With r2SCAN+U, we obtain for YCrNbO6 [Pc] a calculated density of 5.27 g/cm3, a formation energy ΔEcp relative to the most competing phases of 49 meV/atom and a density of states at the Fermi energy of 0.10 per eV per atom. With r2SCAN+rVV10, we obtain for NbO(SeO3)F [P212121] a net magnetic moment μ of 0.0 Bohr magnetons per atom. With r2SCAN+rVV10, we obtain for AuWSe3 [P-1] an enthalpy of formation of -0.4 eV/atom. With r2SCAN, we obtain for WOs [P-6m2] a net magnetic moment μ of 0.0 Bohr magnetons per atom. With r2SCAN, we obtain for La2ScNiPt2C4 [Pmm2] a calculated density of 8.50 g/cm3, a formation energy ΔEcp relative to the most competing phases of 135 meV/atom, a cohesive energy per atom of 6.37 eV/atom and a density of states at the Fermi energy of 0.39 per eV per atom. With r2SCAN+rVV10, we obtain for Hf3MoAs6 [Pm] a calculated density of 9.72 g/cm3, a formation energy ΔEcp relative to the most competing phases of 93 meV/atom, a cohesive energy per atom of 5.18 eV/atom and a density of states at the Fermi energy of 0.28 per eV per atom. With r2SCAN, we obtain for InAlSn [P3] a calculated density of 5.38 g/cm3, a cohesive energy per atom of 3.05 eV/atom and a density of states at the Fermi energy of 0.29 per eV per atom. Calculations on the (3 3 1) face of β-boracite (Mg3B7O13Cl) with r2SCAN yield a surface formation energy of 1.3 J m-2.